Calculated properties

formula  space group  case  functional  remark  result
Pd5InSe  P4/mmm  r2SCAN structure  LAK + Boltzmann transport with a constant mean free path  not checked against measurements  transverse orbital magnetoresistance Δρ/ρ at Bλ = 100 T nm (averaged over three axes) 1.5 %; transverse orbital magnetoresistance Δρ/ρ at Bλ = 1000 T nm (averaged over three axes) 41 %; longitudinal orbital MR ratio [ρ(B) − ρ(0)]/ρ(0) at Bℓ = 100 T nm, three-axis mean 0.47 %; longitudinal orbital MR ratio [ρ(B) − ρ(0)]/ρ(0) at Bℓ = 1000 T nm, three-axis mean 12 %
reaction Ir(acac)(CO)2* + O* → Ir(CH3C(O)CC(CH3)O)(CO)2* + OH* on Ir(111)  -  acac: acetylacetonate  rev-vdW-DF2  -  d_TS(C-H), breaking bond 1.52 Å; H···O distance in the TS geometry (bond making) 1.17 Å; ν‡ (magnitude of the imaginary frequency, fixed slab) 1185 1/cm; net charge on the adsorbate at the saddle point (Bader partitioning) -0.82 e; zero-point vibrational energy correction to the forward reaction barrier -0.19 eV
alpha-quartz SiO2  P3221  interstitial Fe, net spin 4 μB at charge +2 and 3 μB at charge +1  DD-r²SCAN  -  (2+/1+) charge transition level above the VBM 5.80 eV; (2+/1+) charge transition level below the CBM 4.78 eV
low-density non-crystalline InGaZnO4 (mass density 5.53 g/cm³)  -  In atom (neighbours O at 2.04, 2.06, 2.13, 2.20 and 2.23 Å; nearest metal Ga at 2.86 Å; 3.81 Å from the defect) at an O vacancy (charge +1; the missing O was bonded to 2 In and 2 Ga; nearest metals Ga at 1.9 Å, In at 2.1 Å, Ga at 2.5 Å, In at 2.6 Å and Ga at 3.4 Å)  r²SCAN  not checked against measurements; a learned potential made the glass; this method's Ga and In couplings were 30 to 70% too small in two measured radicals; the isotropic part lacks core polarization; this form is never the stable one in HSE06  isotropic part of the ¹¹⁵In hyperfine tensor 54.4 MHz; smallest-magnitude principal value of the ¹¹⁵In hyperfine tensor 53.5 MHz; principal value of A(¹¹⁵In) with the second-largest magnitude 53.8 MHz; principal value of A(¹¹⁵In) with the largest magnitude 55.9 MHz
aqueous [Zr(C2H3O2)2(OH)2(H2O)]  -  distorted pentagonal bipyramidal, singlet, ligand bound by 4 carboxyl O; ligand, in any protonation state: acetate  ωB97M-V/SMD//B3LYP-D4 with no outer waters  -  HOMO energy level (E_HOMO) -10.913 eV; LUMO energy (may be a diffuse state) 0.659 eV; ΔG_solv (implicit solvent) -114.7 kJ mol⁻¹; molecular electric dipole moment 6.20 D
AlHI2 adsorbed on the Al/Ir-terminated IrAl(110) surface  -  -  optB88-vdW//rev-vdW-DF2  the same calculation in rev-vdW-DF2 missed its lab check; a bond is so stretched that an adsorbate may be little more than its pieces; some starts fell apart, so it may be short-lived  adsorption energy E_ads (negative = bound) -3.21 eV; formation energy (reference species: Al(s), HI(g), H2(g)) -4.85 eV
Al(CH3)2Br(ads) → Al(CH3)Br(ads) + CH3(ads) on γ-TiAl(110) with Al termination  -  -  harmonic transition-state theory on r²SCAN+rVV10//rev-vdW-DF2  the same calculation in rev-vdW-DF2 missed its lab check on barriers; the saddle has no imaginary mode on a rigid slab; the slab's lower magnetic state isn't used  200 °C forward rate constant, log10(k/s⁻¹) 12.3; 300 °C forward rate constant, log10(k/s⁻¹) 12.3; 400 °C forward rate constant, log10(k/s⁻¹) 12.3; log10 of the reverse rate constant in s⁻¹ at 300 °C, per site at unit coverages 11.7; log10 of the reactive sticking coefficient at 300 °C 0.0
gaseous Cu(acac)(PF3)  -  name: (acetylacetonato)(trifluorophosphine)copper  ωB97X-D3(BJ)  -  distance from central Cu to ligand O 1.945 Å; Cu–P interatomic distance 2.100 Å; O–Cu–O valence angle 97 °; smallest O–Cu–P bond angle 131 °; widest O–Cu–P angle 132 °
wurtzite ZnO  -  nitrogen atom occupying an oxygen lattice site complexed with an oxygen-site vacancy, charge +1  r²SCAN  -  q_Bader(O) for one atom 4.0 Å from the defect center -1.27 e; mean QTAIM charge q(O) of 2 atoms 4.3 Å from the centre of the defect -1.26 e; q_Bader(Zn) for one atom 4.6 Å from the defect center 1.28 e; mean QTAIM charge q(O) of 2 atoms 4.6 Å from the centre of the defect -1.26 e
the fourth transition state in the aqueous cleavage of the Si-O bond of Si(OH)3-OH by water  -  3 further explicit waters, in pure water, associative path; at this point: Si-O breaks  B3LYP-D4/C-PCM  -  Si-O bond distance (bond to the leaving group) 2.173 Å; absolute value of the imaginary frequency 103 1/cm
Si(110) with adsorbed H covering the rest of the surface  -  band of the rock of AsH2 bonded to Si (mixed with the bend of SiH bonded to three Si; one mode per cell) at the reacting site after the step AsH3(g) → AsH2* + H* (at two bonded surface atoms (bare Si and bare Si)), 1.3 nm² cell  r²SCAN+rVV10  the product may have lower forms  contribution of the assigned motion to the band 63 %
dissociation of adsorbed Ta(HBr)(NH)Br3 to adsorbed Ta(NH)Br3 and HBr on N-terminated ε-TaN(10-11)  -  -  harmonic transition-state theory on r²SCAN+rVV10//rev-vdW-DF2  the same calculation in rev-vdW-DF2 missed its lab check on barriers  200 °C forward rate constant, log10(k/s⁻¹) 10.7; 300 °C forward rate constant, log10(k/s⁻¹) 11.0; 400 °C forward rate constant, log10(k/s⁻¹) 11.2; log10 of the reverse rate constant in s⁻¹ at 300 °C, per site at unit coverages 2.7
amorphous InGaZnO_x (In/Ga/Zn molar ratio 4/2/3)  -  H atom (neighbours Ga at 1.58 Å (which has 3 O), In at 2.41 Å (5 O); nearest O at 2.64 and 2.73 Å) at an O vacancy holding one H (charge +1; as H on metal; the missing O was bonded to 1 In, 1 Ga and 1 Zn; nearest metals Ga at 2.0 Å, Zn at 2.0 Å, In at 2.2 Å, In at 3.2 Å and In at 3.3 Å)  HSE06 on r²SCAN geometries  such values missed their lab check, which had only other elements; a learned potential made the glass; includes a lasting rearrangement of the glass  ²H NMR quadrupolar coupling parameter C_Q 0.073 MHz; asymmetry parameter of the nuclear quadrupole interaction 0.09
bare Ru(0001) surface  -  N atom (in C8H24N4Ta; bonded to 2 C and Ta, and to Ru of the surface; one of 3 alike) of the adsorbed product of the step Ta(NMe2)5 → Ta(NMe2)4* + NMe2*, coverage 0.99 per nm²  RPBE ΔSCF on r²SCAN+rVV10 geometries  its lab check passed, but had no case like this; the product may have lower forms  N 1s binding energy (referenced to the Fermi level, calibrated to one measured line) 399.05 eV
reaction Mo((CH3)3CN)2Cl2* + Zn* → Mo((CH3)3CN)2Cl* + ZnCl* on Mo(110)  -  -  harmonic transition-state theory on r²SCAN+rVV10//rev-vdW-DF2  the same calculation in rev-vdW-DF2 missed its lab check on barriers  common logarithm of the rate constant of the forward reaction in s⁻¹ per site, at 200 °C and unit coverages 7.1; common logarithm of the rate constant of the forward reaction in s⁻¹ per site, at 300 °C and unit coverages 8.2; common logarithm of the rate constant of the forward reaction in s⁻¹ per site, at 400 °C and unit coverages 9.0; log10 of the reverse rate constant in s⁻¹ at 300 °C, per site at unit coverages 11.5
gaseous Zr(iPr)Cl3⁺  -  doublet, cation of: trichloro(isopropyl)zirconium  ωB97X-D3(BJ)  -  Hirshfeld partial charge on zirconium 0.68 e; Hirshfeld partial charge of the i-Pr group 0.56 e; lowest Cl Hirshfeld atomic charge -0.09 e; maximum Hirshfeld partial charge among the Cl atoms -0.08 e; Zr Hirshfeld spin population 0.17; Hirshfeld spin population on the isopropyl ligand 0.79
bare RuAl(110)  -  C atom (in C6H15NSi; bonded to 3 H and C; one of 4 alike) of reacted SiH3(NiPr2) (split into C6H15NSi (on Al and Ru) and 2 × H (on Ru)), coverage 1.00 per nm²  r²SCAN ΔSCF on r²SCAN+rVV10 geometries  not checked against measurements; other products may be lower  C 1s XPS shift, initial-state part (ref. C bonded to 3 H and 1 C in SiH3(NiPr2) gas, Φ of adsorbate-free surface added) 1.08 eV
unsupported 8-cation-layer (011) slab cleaved from ferroelectric o-HfO2 (Pca21)  -  polar axis c, with 3 × (O replaced by NH) on each face per 37 Å² cell  one-shot HSE06 on r²SCAN+rVV10 orbitals and geometries  not checked against measurements; sensitive to the arrangement of H; the k-mesh can miss a band edge  electron affinity χ of the positively poled surface, referenced to the bulk conduction band minimum -0.60 eV; electron affinity of the P− face measured from the bulk E_C 0.71 eV
gaseous CrOF2  -  name: difluorooxochromium  ωB97M-V//ωB97X-D3(BJ)  -  contribution of chromium 3d atomic orbitals to the molecular orbital that loses an electron on vertical ionization 73 %; contribution of fluorine 2p atomic orbitals to the molecular orbital that loses an electron on vertical ionization 9 %; contribution of chromium 4s atomic orbitals to the molecular orbital that loses an electron on vertical ionization 7 %; contribution of oxygen 2p atomic orbitals to the molecular orbital that loses an electron on vertical ionization 7 %; contribution from outside the free atoms' occupied shells to the orbital emptied by vertical ionisation 5 %; hole-orbital RMS radius (vertical ionisation) 1.1 Å
2H-WS2  P63/mmc  interstitial P  DD-RSH-CAM  a lower state may be missing; this method missed its lab check on levels  emission FWHM at 300 K for electron capture in charge state 0 0.16 eV
amorphous In-Zn-O with In:Zn = 1:3  -  O atom (neighbours Zn at 1.95 Å (which has 4 O), Zn at 2.12 Å (4 O), In at 2.13 Å (5 O), In at 2.15 Å (5 O)), defect-free, quenched sample 3, 1 eV broadening, energy scale calibrated to ZnO's measured peak  r²SCAN with a full core hole  not checked against measurements; a learned potential made the glass  O K-edge σ_abs at peak 1 of 3 0.78 Mb; cross section at the 2nd of 3 maxima in the O K-edge NEXAFS 0.92 Mb; O K-edge XANES peak cross-section (peak 3 of 3) 0.98 Mb
unsupported 8-cation-layer Hf0.5Zr0.5O2 (-101) slab cleaved from the monoclinic P21/c phase  -  Hf and Zr in alternate planes, bare  HSE06 on r²SCAN+rVV10 geometries  not checked against measurements  surface energy γ (mean of both faces) 1.41 J/m^2; relative energy with the bulk monoclinic (P21/c) phase set to zero 385.6 meV per cation; magnitude of the vacuum potential step across the slab 0.00 eV
interstitial H defect in the near-interface region of an Al2O3/4H-SiC(0001) stack  -  2.0 Å into the amorphous Al2O3 from interface 1, the Si face, (0001), of 4H-SiC against Al2O3, bonded to 1 O at charge +1, bonded to 2 Al at charge -1, Fermi level at the VBM of 4H-SiC, against H2 molecules  r²SCAN  one site in one model; not checked against measurements  formation energy of the defect with charge q = +1 -0.81 eV; formation energy of the defect with charge q = -1 2.94 eV
a-Si3N4 with 4.3 NH2/nm² and 4.3 NH/nm²  -  reaction N-H* + Zr(NMe2)4 → N-Zr(NMe2)3* + HNMe2 (Zr(NMe2)4 = tetrakis(dimethylamido)zirconium), 1.16 nm² cell, gas at 10 Pa  transition-state theory on r²SCAN+rVV10  this method missed its lab check on sticking probabilities; crowded by its periodic images; its edge-sharing tetrahedra may be unusually reactive; one patch of a glass that a learned potential made; the slab has a lower form  Arrhenius activation energy at 250 °C, relative to the adsorbed state 0.20 eV; log10 of the pre-exponential factor for the reaction from the adsorbed state in s⁻¹ at 250 °C 10.5; log10 of the first-order rate constant for reaction of the adsorbed species, in s⁻¹, at 250 °C 8.6; log10 γ (γ = reaction probability per collision) at 250 °C -1.6
rutile TiO2  P42/mnm  interstitial H next to interstitial H, charge +2, C1 symmetry  r²SCAN  the perfect host has unstable modes in r2SCAN  length of the shortest H–O bond at the defect center 0.978 Å; H···O distance from the other of the defect's two H atoms to the nearest acceptor it faces 2.067 Å; length of the 2nd shortest H–O bond at the defect center 0.979 Å; H···O distance from one of the defect's two H atoms to the nearest acceptor it faces 2.022 Å; net integrated spin magnetization 0 μB
4-layer MoS2 slab in the AbA-BcB-CaC-AcA configuration  -  sites lettered from the bottom, anions in capitals  r²SCAN+rVV10  not checked against measurements  interlayer binding energy E_b per interface 22.13 meV Å⁻²; potential step (top vacuum minus bottom vacuum) -112.0 mV; out-of-plane dipole moment per unit area P_2D (positive upward) -0.992 pC/m
substitutional tungsten on an nickel site in a-Ni50Ta50  -  mean over sites  RPBE on r²SCAN geometries  the same calculation in r2SCAN missed its lab check; a learned potential made the glass; only 1 site gave a value; sites were chosen for an easy hop of the host's atom  vacancy-hop activation energy relative to Ni self-diffusion (migration barrier difference minus binding energy) 0.17 eV
tBuNH2 adsorbed on hydroxylated α-Al2O3(0001), with 15.3 bridging OH per nm²  -  coverage 0.73 per nm², intact  r²SCAN+rVV10  not checked against measurements  adsorption energy (negative if bound) -0.66 eV
AlN(10-10) with 1 ML NH2 atop surface Al and 1 ML H atop surface N (one per site)  -  band of the N-C stretch of CH3 bonded to N (mixed with the C-C stretch of CH3 bonded to C; the 2nd highest in wavenumber of 3 such; one mode per cell) at the reacting site after the step N-H* + Hf(NEtMe)4 → N-Hf(NEtMe)3* + HNEtMe, 0.9 nm² cell  r²SCAN+rVV10  the product may have lower forms  average length of the stretching bonds 1.452 Å
adsorbate-free Si(001)-(2×1)  -  reaction Ga (adatom) + Si (top layer) → Ga (top layer) + Si (adatom) (an adatom's exchange into the top layer), 2.36 nm² cell  HSE06-D3(BJ)//r²SCAN+rVV10  not checked against measurements; a bare dimer is flat rather than buckled in some state  energy of reaction 0.66 eV; ΔE_rxn, product at the best site found 0.11 eV
the gas-phase reaction ZrCl4 + H2O → ZrCl3(OH) + HCl  -  -  transition-state theory on ωB97M-V//PBE0-D3(BJ)  not checked against measurements; the barrier from the reactants' complex may be much higher  log10(k_obs/s⁻¹) under pseudo-first-order conditions, 100 Pa co-reactant, 200 °C 1.8; log10(k_obs/s⁻¹) under pseudo-first-order conditions, 100 Pa co-reactant, 300 °C 2.1; log10(k_obs/s⁻¹) under pseudo-first-order conditions, 100 Pa co-reactant, 400 °C 2.3
Cu self-diffusion along the Σ11 (332)[1-10] symmetric tilt grain boundary in fcc Cu  -  -  GGA-PBEsol  the same calculation in r2SCAN missed its lab check  vacancy formation energy of Cu 0.66 eV; Cu self-interstitial atom formation energy 0.80 eV